A Co-for-Mo substitution (site 2 of 2) in α-MoNiO<sub>4</sub> (C2/m) (1 in 4) was studied in DFT (PBEsol), where its total spin moment per cell equals 10.94 μB and its largest atomic spin magnetic moment equals 2.102 μB.